Calculated properties

Within WC, Hf2ZnGa3 in R-3m is found to have a theoretical energy band gap of 0.0 eV.